Task: estimate the HISS result for the InNb2Ru3 (110) surface in P4/mmm (film 6.7 angstroms in thickness).
Answer: DOS within ~0.2 eV of E_F 0.519 states/eV per atom

Q: What does LDA give for the AgInSn (110) surface in F-43m (film 11.7 angstroms in thickness)?
A: The DOS within ~0.2 eV of E_F is 0.491 states/eV per atom.

Q: What does HLE17 give for C4Hf2TaV in R-3m?
A: The DOS within ~0.2 eV of E_F is 0.373 states/eV per atom.

Task: estimate the rVV10 result for an atomically thin sheet of MnS6V2 in C2/m (2-layer) (remark: doubtful).
Answer: DOS within ~0.2 eV of E_F 0.388 states/eV per atom, spin polarisation of the electronic states near the Fermi level -45.07 % and maximum local spin moment 1.845 μ_B

Task: estimate the r2SCAN+rVV10 result for the palladium monotelluride (11-20) surface in R3m (film 16.6 angstroms in thickness).
Answer: DOS within ~0.2 eV of E_F 0.354 states/eV per atom

Task: estimate the PBEsol result for the Zn3Zr (0001) surface in P63/mmc (film 6.5 angstroms in thickness) (remark: doubtful).
Answer: DOS within ~0.2 eV of E_F 0.660 states/eV per atom

Q: What does PBEsol give for the CoNi2PtSi5 (11-20) surface in P3m1 (film 7.5 angstroms in thickness)?
A: The DOS within ~0.2 eV of E_F is 0.490 states/eV per atom.

Q: What does TASK give for the B3V (11-20) surface in R-3m (film 7.3 angstroms in thickness)?
A: The DOS within ~0.2 eV of E_F is 0.269 states/eV per atom.

Q: What does PBEsol give for Na3VBr6 in C2?
A: The DOS within ~0.2 eV of E_F is 0.745 states/eV per atom, the spin polarisation of the electronic states near the Fermi level is 100 %, the shear modulus (VRH average) is 6.94 GPa, the Young's modulus (Voigt–Reuss–Hill average) is 17.31 GPa, the maximum local spin moment is 1.888 μ_B and the Poisson's ratio (Hill) is 0.247.

Q: What does HSE06 give for the Ni6S2Si (100) surface in I4mm (film 5.2 angstroms in thickness)?
A: The DOS within ~0.2 eV of E_F is 0.370 states/eV per atom.

Q: What does v2-sregTM give for MnTiW2 in P4/nmm?
A: The DOS within ~0.2 eV of E_F is 0.539 states/eV per atom.

Q: What does HSE03 give for the HfN4NbZr2 (11-20) surface in R3m (film 6.4 angstroms in thickness)?
A: The DOS within ~0.2 eV of E_F is 0.414 states/eV per atom.